* tetragonal AgYTe2 [P4/mmm], P = 1 GPa: DFT-PBE density of states within about 0.2 eV of the Fermi energy 0.309 states/eV per atom, average vF 5.140 10⁵ m/s